adsorbed N2 on a bare monoclinic HfO2 (-111) surface, not dissociated, surface concentration 0.76E14 cm-2 / r²SCAN+rVV10 / shortest bond from adsorbate N to surface Hf: 2.53 Å / largest change in N-N bond length on adsorption: -0.001 Å